Computed values

Crystal; Space group; Case; Method; Remark; Result
Al2SiO5 glass; -; one Ar atom, at one cell's bottleneck, in a ring of 4 Al, 2 Si and 6 O atoms, centred 1.96 Å from the nearest atom of the undisturbed glass, closest contact Ar to O 2.55 Å, at the transition state; r²SCAN+rVV10; "a learned potential made the glass; bonds of the glass change"; "ω_harm of the guest (highest mode, fixed host) 280 1/cm; 2nd highest harmonic eigenfrequency of the guest with the glass immobilised 210 1/cm"
Co; P6_3/mmc, No. 194; brittle cleavage along a (0001) sheet of Sc solutes occupying Co lattice sites, 4.78 Sc per nm² or 1 per 4 primitive cells of the plane, neutral cell, cut between atomic planes 1.98 Å apart; r²SCAN+rVV10 on rescaled PBEsol geometries; the same calculation in PBEsol missed its lab check; "change in relaxed ideal work of fracture per Sc atom (energy at the new surface minus that in the bulk, negative if embrittling) -1.41 eV; relaxed (W_sep − W_sep,pure)/W_sep,pure -21.1 %"
elementary step cyclo[CH2CH2CH2CH2CH]* → cyclo[CH2CH2CH2CHCH]* + H* over Si-terminated MoSi2(112) (tetragonal phase); -; -; optB88-vdW//rev-vdW-DF2; "the same calculation in rev-vdW-DF2 missed its lab check; the barrier may be too low, as DFT didn't follow the whole path"; forward activation barrier from the adsorbed reactant 1.69 eV
amorphous TiO2 film surface with an areal OH density of 4.1/nm²; -; "H2 adsorbed on a full inhibitor layer of acetic acid (bound by AcOH + OH* → C2H3O2* + H2O; 4.1 per nm²), 1.46 nm² cell"; transition-state theory on r²SCAN+rVV10; "this method missed its lab check on layers' densities and losses; one patch of a glass that a learned potential made"; "common logarithm of k_des in s⁻¹ for the molecularly adsorbed species leaving intact at 350 °C 13.0; common logarithm of k_des in s⁻¹ for the molecularly adsorbed species leaving intact at 450 °C 13.0"